the study of adsorption in BEEF-vdW (on RPBE's structures) predicts that a tetragonal Ta₄VGe₃(101) slab (I4/mcm) (slab: large) has a BEEF-vdW ensemble uncertainty in the N adsorption energy of 0.24 eV. the study of adsorption in BEEF-vdW (on RPBE's structures) predicts that a rhombohedral Dy₂SeS(011̄2) slab (R3m) has a BEEF-vdW ensemble uncertainty in the N adsorption energy of 0.31 eV.